Simulation summary

Formula & Space group & Theory & Energy of formation [eV/atom] \\
\hline
Cs2TeCl4IBr & I4mm & PBEsol & -1.3 \\